DFT results

tetragonal magnesium boronitride (P4/mmm), ε_biax = -1.6% in the (001) plane | optB88-vdW | theoretical minimum direct band gap: 0.570 eV
HfSn4S6Se4 (P3m1), -1.5% biaxial strain in the (0001) plane | HSE06+D3(BJ) | theoretical minimum direct band gap: 1.828 eV